{"compound": "HfNb2N3", "space_group": "P-6m2", "system": "substitutional H impurity at the N site (site 1 of 3), 1 in 24", "method": "HISS", "D(E) averaged from about 0.4 eV below to about 0.4 eV above E_F [states/eV per atom]": 0.218}
{"compound": "pyrite-type ZnO2", "system": "substitutional Ir impurity at the Zn site, 1 in 8", "method": "WC", "net spin magnetization integrated over the cell [μB]": 0.999, "highest spin magnetic moment among all atomic sites [μB]": 0.068}
{"compound": "ordered Zr0.75Hf0.25O2", "space_group": "Pmm2", "system": "substitutional N impurity at the O site (site 1 of 6), 12.5% N", "method": "DFT (PBEsol)", "remark": "doubtful", "calculated widest DOS gap near the Fermi level E_F [eV]": 1.551}
{"compound": "KGeH3", "space_group": "Pm", "system": "substitutional Sn impurity at the Ge site, 1 in 6", "method": "DFT (r2SCAN)", "substitution energy E_sub [eV]": 0.40}
{"compound": "SrCu3Si2", "space_group": "P63/mmc", "system": "substitutional As impurity at the Si site, 1 in 12", "method": "DFT (r2SCAN)", "D(E) averaged from about 0.4 eV below to about 0.4 eV above E_F [states/eV per atom]": 0.362}
{"compound": "Sn3AsTe2", "space_group": "I4/mmm", "system": "(110) surface, 12.1 Å film", "method": "hybrid DFT (HSE06)", "electron work function [eV]": 4.47}
{"compound": "SrMgGa4", "space_group": "P-6m2", "system": "(11-20) surface plane, 6.6 Å film", "method": "HISS", "electron work function [eV]": 3.41}
{"compound": "Ti2NbZn3", "space_group": "P4/mmm", "system": "(110) surface plane, 7.9 Å film", "method": "PET-MAD-S 1.6 (machine-learned potential)", "surface energy σ [J m-2]": 2.01}
{"compound": "La2Zr2BiSb", "space_group": "Fmm2", "method": "DFT (PBEsol)", "V/N [Å^3/atom]": 27.6}
{"compound": "Ca6Mg2O", "space_group": "Fm-3m", "system": "substitutional Cl impurity at the O site, 1 in 4", "method": "DFT (r2SCAN)", "unit cell dimension a [Å]": 10.35, "⟨d⟩ from the doped site to its 6 NNs [Å]": 2.791, "per-atom volume change ΔV/V_0 [%]": 3.340}
{"compound": "CuSbF6", "space_group": "P-31c", "method": "mBEEF", "D(E) averaged from about 0.4 eV below to about 0.4 eV above E_F [states/eV per atom]": 0.524}
{"compound": "La3CoGa3Ge2", "space_group": "P-62m", "method": "SOGGA", "D(E) averaged from about 0.2 eV below to about 0.2 eV above E_F [states/eV per atom]": 0.474, "near-E_F spin polarization [%]": 6.34, "highest spin magnetic moment among all atomic sites [μB]": 0.276}
{"compound": "ordered Hf1.25Zr0.75N2O", "space_group": "Imm2", "method": "MACE-MPA-0+D3(BJ) (machine-learned potential)", "V/N [Å^3/atom]": 17.5}
{"compound": "MgRhSi2", "space_group": "Cmcm", "system": "(010) surface plane, 17.9 Å film", "method": "HSE12s", "calculated band-gap energy [eV]": 0.00}
{"compound": "IrB3", "space_group": "P-6m2", "system": "(11-20) surface plane, 8.7 Å film", "method": "PET-OMAD-S (machine-learned potential)", "surface energy σ [J m-2]": 2.24}
{"compound": "Cu2CrSiSe4", "space_group": "Fmm2", "method": "SOGGA11", "D(E) averaged from about 0.4 eV below to about 0.4 eV above E_F [states/eV per atom]": 0.349, "near-E_F spin polarization [%]": 95.82, "highest spin magnetic moment among all atomic sites [μB]": 3.641}
{"compound": "Sr3In4Ge2", "space_group": "C2/m", "system": "(010) surface, 9.2 Å film", "method": "PET-OMAD-S (machine-learned potential)", "surface energy σ [J m-2]": 0.70}
{"compound": "MgLaRhSi2", "space_group": "I-4m2", "system": "(100) surface plane, 6.2 Å film", "method": "vdW-DF-cx", "electron work function [eV]": 3.31}
{"compound": "La5Si2Sb", "space_group": "Fmmm", "system": "neutral La vacancy (site 1 of 3), 32-atom cell", "method": "vdW-DF3-opt1", "remark": "doubtful: the cells may differ in a second way, such as a distortion that only some of them made, so their differences needn't come from the stated change", "D(E) averaged from about 0.4 eV below to about 0.4 eV above E_F [states/eV per atom]": 1.165}
{"compound": "SrCuBiS3", "space_group": "Cmcm", "system": "neutral Bi vacancy, 36-atom cell", "method": "DFT (r2SCAN)", "net spin magnetization integrated over the cell [μB]": 3, "highest spin magnetic moment among all atomic sites [μB]": 0.282}
{"compound": "Ru2CoNi2Al5", "space_group": "P4mm", "system": "(110) surface plane, 8.3 Å film", "method": "HSEsol", "remark": "doubtful: it includes the strain energy of another functional's geometry", "surface energy σ [J m-2]": 2.38}
{"compound": "PbSnSe2", "space_group": "P-1", "system": "neutral Pb-on-Sn antisite (site 1 of 2), 24-atom cell", "method": "DFT (r2SCAN)", "remark": "doubtful: the cells may differ in a second way, such as a distortion that only some of them made, so their differences needn't come from the stated change", "calculated energy gap between occupied and unoccupied states [eV]": 0.150}
{"compound": "Cr2AlC", "space_group": "R-3m", "system": "substitutional Sn impurity at the Al site, 1 in 7", "method": "DFT (r2SCAN)", "D(E) averaged from about 0.4 eV below to about 0.4 eV above E_F [states/eV per atom]": 0.663, "near-E_F spin polarization [%]": -14.96, "net spin magnetization integrated over the cell [μB]": 11.61, "highest spin magnetic moment among all atomic sites [μB]": 1.356}
{"compound": "Zr4SnPN2", "space_group": "P-6m2", "system": "(11-20) surface, 8.3 Å film", "method": "DFT (PBEsol)", "electron work function [eV]": 3.39}
{"compound": "RbMo3Se3", "space_group": "P63/m", "system": "(0001) surface plane, 4.5 Å film", "method": "DFT (r2SCAN)", "⟨d_NN⟩ [Å]": 2.675, "slab thickness d between the centres of the outermost atoms [Å]": 2.305, "shortest interatomic contact [Å]": 2.546}
{"compound": "MgLaZnIn", "space_group": "F-43m", "system": "(110) surface plane, 12.8 Å film", "method": "HSEsol", "remark": "doubtful", "electron work function [eV]": 3.73}
{"compound": "Ba3Au4Cu2", "space_group": "C2/m", "method": "DFT (r2SCAN)", "unit cell dimension a [Å]": 11.86, "cell length b [Å]": 4.645, "c-axis lattice parameter [Å]": 9.181}
{"compound": "Ba5Al6", "space_group": "P-6m2", "system": "neutral Al-on-Ba antisite (14-fold site), 33-atom cell, Al-rich", "method": "PET-MAD-S 1.6 (machine-learned potential)", "energy of formation [eV]": 1.03}
{"compound": "In2Al5P3As4", "space_group": "R3m", "system": "substitutional Te impurity at the P site (next to 4 Al), 1 in 9", "method": "DFT (r2SCAN)", "unit cell dimension a [Å]": 4.067, "c-axis lattice parameter [Å]": 69.59, "⟨d⟩ from the doped site to its 4 NNs [Å]": 2.728, "per-atom volume change ΔV/V_0 [%]": 1.640}
{"compound": "InAl2Sb3", "space_group": "Cc", "method": "DFT (r2SCAN)", "ΔH_f [eV atom⁻¹]": -0.26}
{"compound": "ZrRhCuIn", "space_group": "F-43m", "system": "(110) surface plane, 9.1 Å film", "method": "WC", "electron work function [eV]": 3.71}
{"compound": "D022 TaAl3", "space_group": "I4/mmm", "system": "Ti substituting for Al (site 1 of 2), 2.08% Ti", "method": "hybrid DFT (HSE06)", "D(E) averaged from about 0.4 eV below to about 0.4 eV above E_F [states/eV per atom]": 0.154}